{"compound": "Nb2MoRu9", "space_group": "P4/mmm", "system": "at 4 GPa", "method": "TPSS", "density of states N(E) averaged over approximately EF ± 0.4 eV [states/eV per atom]": 1.011}